Simulation summary

According to r2SCAN+rVV10, (1-ethyl-1,4-cyclohexadiene)(ethylbenzene)ruthenium adsorbed on a full inhibitor layer of bis(dimethylamino)dimethylsilane (bound by SiMe2(NMe2)2 + H* → SiC4H12N* + C2H7N; 2.1 per nm²), less one molecule per cell, on a-SiO2 (4.1 OH/nm²) (1.45 nm² cell) (remark: not checked against measurements; one patch of a glass that a learned potential made; the reference layer relaxed to a lower form; the slab has a lower form) has an E_ads of the molecule (negative = bound) of -1.04 eV.
At the r2SCAN+rVV10 level, benzaldehyde adsorbed on clean ruthenium (0001) surface (1.01 nm² cell) shows an E_ads of the molecule (negative = bound) of -3.85 eV.
At the r2SCAN+rVV10 level, benzotriazole adsorbed on bare W(110) (1.13 nm² cell) shows an E_ads of the molecule (negative = bound) of -4.29 eV.
According to ωB97M-V//r2SCAN+rVV10, H2 adsorbed on amorphous Al2O3 slab with a surface OH density of 7.2 nm⁻² bearing the O-Ru(CO)3(tmm·H)* species from addition of Ru(tmm)(CO)3 to O-H* (1.11 nm² cell) (remark: not checked against measurements; one patch of a glass that a learned potential made; the precursor's own reaction is doubtful; the slab has a lower form) has an E_ads of the molecule (negative = bound) of -0.13 eV.